Q: What does LDA give for ordered Nb3Sn0.25Ge0.75 (Fm-3)?
A: The atomic volume is 16.7 Å³ per atom.

Task: estimate the HSE06 result for Li2BaSiS4 (I-42m).
Answer: calculated direct band gap 3.71 eV and calculated band gap with SOC 3.71 eV

Task: estimate the Boltzmann equation in PET-MAD, on a structure that the potential relaxed and DFT didn't result for InZnCsTe3 (C2/c) (temperature: 300).
Answer: average phonon thermal conductivity at 300 K from Boltzmann transport with an ML potential 0.44 W m⁻¹ K⁻¹, phonon thermal conductivity in the direction of highest conductivity at 300 K from Boltzmann transport calculations with an ML potential 0.53 W m⁻¹ K⁻¹, lattice contribution to the thermal conductivity at 300 K, minimized over direction (Boltzmann equation, ML interatomic potential) 0.25 W m⁻¹ K⁻¹, κL,max/κL,min at 300 K (MLIP, BTE) 2.08, κL,avg (300 K, isotopically pure, BTE, MLIP) 0.44 W m⁻¹ K⁻¹ and MLIP-predicted mean relative line width of the phonon modes at 300 K from the Peierls-Boltzmann equation 3.95 %

Task: estimate the r2SCAN+rVV10 result for NaHg (Pm-3m).
Answer: calculated band gap 0.00 eV

Q: What does r2SCAN give for MgGe2F6 (Pmn21)?
A: The electronic contribution to the dielectric constant from r2SCAN is 2.51.

Q: What does r2SCAN+D4 give for the (001) surface of Hg9Al2Ge4F24 (P-1)?
A: The work function φ is 4.72 eV.

Q: What does PBEsol give for Ti5Sn2H8 (P4/mmm)?
A: The atomic volume is 9.9 Å³ per atom.

Q: What does r2SCAN+rVV10 give for tin(IV) sulfide (R-3m)?
A: The phonon mean free path at 50% cumulative lattice thermal conductivity at 300 K (BTE, r2SCAN) is 46.7 nm, the r2SCAN-BTE orientationally averaged lattice thermal conductivity at 300 K in the isotopically pure limit is 10.44 W m⁻¹ K⁻¹ and the r2SCAN BTE 4ph share of heat-carrying phonon scattering at T = 300 K is 4.0 %.

Q: What does r2SCAN give for Zr5N4 (I4/m)?
A: The logarithmic moment ω_log of the Eliashberg spectral function at the r2SCAN level is 27.1 meV, the London magnetic penetration depth of the defect-free crystal from r2SCAN is 64 nm, the coherence length ξ of the defect-free superconductor is 27 nm, the r2SCAN superconducting gap anisotropy on the Fermi surface is 61 % and the λ⟨ω²⟩ (r2SCAN) is 1099 meV².

Q: What does PBEsol give for the (001) surface of YCo2Si2 (I4/mmm) (no spin)?
A: The surface energy σ is 1.92 J m-2.

Q: What does r2SCAN give for Zn2CaSi4As6 (P3)?
A: The high-frequency dielectric constant ε∞ is 11.41, the wavenumber of the lowest optical phonon at the Γ point is 20 cm^-1, the maximum zone-center phonon frequency with LO-TO splitting is 513 cm^-1 and the mean wavenumber of the polar vibrational modes is 29 cm^-1.

Task: estimate the r2SCAN result for Cu3Au (I4/mmm).
Answer: square root of the Fermi-surface average of v_F² 10.80 10⁵ m/s, plasma frequency for light polarized along a 7.86 eV, plasma frequency along the b axis 7.86 eV and plasma frequency ωp along c 8.73 eV

Task: estimate the r2SCAN+U result for Mo2P4O15 (P21).
Answer: rigidity modulus 37 GPa and elastic modulus (E) 84 GPa

Task: estimate the r2SCAN, for one domain at 0 K result for Al7BN8 (P3m1).
Answer: abs(d33) 4.8 pC/N

Task: estimate the r2SCAN+U result for FeMn2O3 (Cmcm).
Answer: net magnetic moment μ 0.00 μB per atom

Q: What does r2SCAN give for ordered Ta0.5Nb0.5Re (Fm-3m)?
A: The atomic volume is 16.2 Å³ per atom.